DFT results

O3 Pd1 Sr2(101) surface (Immm), outermost layer Sr, subsurface O; r²SCAN; theoretical surface gap 0.58 eV
Ca5 Ga6 O14(100) surface (Cmc2₁), outermost layer 2 O, subsurface CaGa, from the bulk band edges; HSE06; ionization potential (IP) 6.47 eV